First-principles data

formula & method & remark & result \\
\hline
free-standing 2H-MoSe$_{2}$ monolayer with an adsorbed Fe atom & rev-vdW-DF2 & not checked against measurements & formation energy when neutral (from bcc Fe) 3.17 eV \\
interstitial of Co within the atomic layer of free-standing single-layer InSe & hybrid DFT (HSE06) & a hybrid suits the metal reservoir poorly; not checked against measurements & formation energy when neutral (from hcp Co) 1.55 eV \\
free-standing 2H-MoTe$_{2}$ monolayer with an adsorbed Br atom & r2SCAN+rVV10 & not checked against measurements & formation energy when neutral (from solid Br) 0.30 eV \\
Zr_S point defect in suspended monolayer 2H-WS$_{2}$ & hybrid DFT (HSE06) & not checked against measurements & formation energy when neutral (from hcp Zr and α-S) 2.71 eV \\
in-plane Te_S + V_S pair in a suspended 2H-MoS$_{2}$ monolayer & r2SCAN+rVV10 & a lower bound, as the guest's own compounds aren't counted; not checked against measurements & formation energy when neutral (Mo-rich, with Te from solid Te) 1.27 eV; formation energy when neutral (S-rich, with Te from solid Te) 4.05 eV \\